Calculated properties

Crystal; Case; Functional; Remark; Result
clean TiN(100); "surface Ti atom (bonded to 5 N, and to Br of the adsorbate; 0.1 Å below the adsorbate-free surface's top heavy atom; one of 3 alike) beside reacted SiBr4 (split into Br3Si (on Ti) and Br (on Ti)), adsorbate coverage of 0.86 per nm²"; r²SCAN on r²SCAN+rVV10 geometries; other products may be lower; "ground-state QTAIM charge of Ti 1.86 e; atoms-in-molecules (AIM) charge on Ti with the core vacancy present and its charge counted 1.48 e; max–min spread in initial-state Ti 2p3/2 chemical shifts among like atoms 0.26 eV"
amorphous HfO2/amorphous SiO2 stack sandwiched between TiN(001) electrodes with 1.7 additional oxygen atoms/nm²; "Ti atom (bonded to 1 H at 1.76 Å and 6 N at 2.12 to 2.20 Å; bonded to the added H; 4.2 Å into the electrode from the electrode's outer plane against the amorphous HfO2) at interstitial H (3.2 Å into the electrode from the electrode's outer plane against the amorphous HfO2) in a stack"; DFT-r2SCAN; "one small model of the interface; the stack has a lower, rebuilt form"; ground-state QTAIM charge of Ti 1.77 e
interstitial Ti impurity in hydrogenated silicon carbonitride dielectric (amorphous SiCN:H, [H] = 39 at.%); charge: +1, configurational average over supercells; DFT-r2SCAN; "the glass is a bond-switching model; an electronic state is unsure; a saddle is unconfirmed"; "Bader charge of Ti at the transition state of migration 1.38 e; total magnetization at the diffusion saddle point 1.5 μ_B; closest-atom distance from Ti in the transition-state configuration for migration 1.83 Å; elastic strain energy of the glass network at the migration transition state 3.58 eV"
orthorhombic Hf0.5Zr0.5O2 slab between the (111) surfaces of two TiN electrodes, with a further 5.6 O atoms per square nanometre; "Ti atom (bonded to 3 N at 1.99 to 2.08 Å, 2 O at 2.17 to 2.27 Å and 1 Cl at 2.45 Å; bonded to the added Cl; in the electrode's outer plane that the polarization points towards) at interstitial Cl (1.5 Å into the orthorhombic Hf0.5Zr0.5O2 from the electrode's outer plane that the polarization points towards) in a stack"; DFT-r2SCAN; "one small model of the interface; the oxide has a head-to-head domain wall; includes a wider rearrangement of the stack; atoms move off their sites"; ground-state QTAIM charge of Ti 1.65 e
clean (001) face of TiSi2 in the C54 structure; "surface Ti atom (bonded to 8 Si, and to F of the adsorbate; level with the adsorbate-free surface's top heavy atom) beside intact adsorbed SiF2, adsorbate coverage of 0.64 per nm²"; r²SCAN on r²SCAN+rVV10 geometries; "the thin slab distorts; the surface is metastable, as it has a lower form; a bond of the surface opens"; "ground-state QTAIM charge of Ti 1.33 e; atoms-in-molecules (AIM) charge on Ti with the core vacancy present and its charge counted 0.93 e"
baddeleyite-type hafnium oxide; Lu-Ti pair (Lu_{Hf}–Ti_{Hf}), charge -1, atom: Ti with 7 O at 1.83 to 2.41 Å, part of the defect; DFT-r2SCAN; -; Ti Bader charge q (ground state) 2.31 e
hydroxylated (001) face of anatase-phase TiO2 bearing 4.7 terminal OH groups per square nanometer; "surface Ti atom (bonded to 6 O; 1.4 Å below the adsorbate-free surface's top heavy atom; one of 2 alike) beside intact adsorbed butanal, adsorbate coverage of 0.78 per nm²"; r²SCAN on r²SCAN+rVV10 geometries; "the real surface's full reconstruction is left out; at best metastable, as a reacted form is lower; a bond of the surface opens"; "ground-state QTAIM charge of Ti 2.35 e; atoms-in-molecules (AIM) charge on Ti with the core vacancy present and its charge counted 2.15 e; max–min spread in initial-state Ti 2p3/2 chemical shifts among like atoms 0.15 eV"
an extra Ti atom in amorphous HfSiO4; charge +4, mean over cells' lowest sites; DFT-r2SCAN; a learned potential made the glass; "Bader partial charge of titanium 2.31 e; total spin moment M_tot 0.0 μ_B"
extra titanium atom in organosilicate glass (SiCOH) in which every Si bears one methyl group; in the 0 charge state, mean over the most stable site of each cell; DFT-r2SCAN; the glass is a bond-switching model; "Bader partial charge of titanium 1.87 e; total spin moment M_tot 0.7 μ_B"
titanium interstitial in methylated silica glass (SiCOH) with two methyls per three silicon atoms; in the 0 charge state, mean over the most stable site of each cell; DFT-r2SCAN; the glass is a bond-switching model; "Bader partial charge of titanium 1.61 e; total spin moment M_tot 1.5 μ_B"
bare Mo(110); Ti atom (bonded to 4 Br, and to 4 Mo of the surface) of intact adsorbed TiBr4, coverage 0.89 per nm²; r²SCAN on r²SCAN+rVV10 geometries; "partly dissociated, with a bond stretched by over 18%; at best metastable, as a reacted form is lower"; "ground-state QTAIM charge of Ti 1.21 e; atoms-in-molecules (AIM) charge on Ti with the core vacancy present and its charge counted 0.85 e; screening electrons gained by the adsorbate with the core hole (Bader count, which overstates charge transfer) 1.27"